## a-InGaO (In:Ga = 1:2), Ga atom (bonded to 4 O; 2.82 Å from the defect) at interstitial H (charge -1; as H on metal; nearest metals Ga at 1.6 Å, In at 2.5 Å, Ga at 2.7 Å, Ga at 2.8 Å and In at 3.5 Å)
r²SCAN results
remark: not checked against measurements; a learned potential made the glass; usually not the lowest form at this charge; includes a lasting rearrangement of the glass; without the cell's charged background, about 0.2 eV higher per unit of positive charge; with the core hole its sign may differ
initial-state Ga 1s binding-energy shift (relative to its element's mean in the defect-free film): -0.16 eV
initial-state Ga 1s binding-energy shift (relative to the same atom without the defect): -0.02 eV

## amorphous Ga-Zn oxide (Ga:Zn = 1:1), Ga atom (bonded to 5 O; 3.27 Å from the defect) at an O vacancy holding one H (charge +1; as H on metal; the missing O was bonded to 1 Ga and 3 Zn; nearest metals Zn at 2.0 Å, Zn at 2.0 Å, Ga at 2.1 Å, Zn at 2.1 Å and Ga at 3.2 Å)
r²SCAN results
remark: not checked against measurements; a learned potential made the glass; without the cell's charged background, about 0.2 eV higher per unit of positive charge; with the core hole its sign may differ
initial-state Ga 1s binding-energy shift (relative to its element's mean in the defect-free film): -0.09 eV
initial-state Ga 1s binding-energy shift (relative to the same atom without the defect): 0.01 eV

## Ga2O3 in the amorphous phase, Ga atom (neighbours O at 1.85, 1.88, 1.96, 2.01 and 2.17 Å; nearest metal Ga at 3.03 Å; 1.77 Å from the defect) at an O vacancy (charge +2; the missing O was bonded to 3 Ga; nearest metals Ga at 1.8 Å, Ga at 2.5 Å, Ga at 2.5 Å, Ga at 2.5 Å and Ga at 3.1 Å)
r²SCAN results
remark: not checked against measurements; a learned potential made the glass; includes a lasting rearrangement of the glass; without the cell's charged background, about 0.2 eV higher per unit of positive charge; with the core hole its sign may differ
initial-state Ga 1s binding-energy shift (relative to its element's mean in the defect-free film): 0.75 eV
initial-state Ga 1s binding-energy shift (relative to the same atom without the defect): 0.94 eV

## a-InGaO (In:Ga = 1:5), Ga atom (bonded to 4 O; 2.33 Å from the defect) at an O vacancy with two H 3.9 and 4.1 Å away (charge 0; as two H on metals; the missing O was bonded to 3 Ga; the metals nearest to the vacant site are Ga at 2.1 Å, Ga at 2.1 Å, Ga at 2.8 Å, Ga at 2.9 Å and Ga at 2.9 Å)
r²SCAN results
remark: not checked against measurements; a learned potential made the glass; includes a lasting rearrangement of the glass; with the core hole its sign may differ
initial-state Ga 1s binding-energy shift (relative to its element's mean in the defect-free film): 0.04 eV
initial-state Ga 1s binding-energy shift (relative to the same atom without the defect): 0.07 eV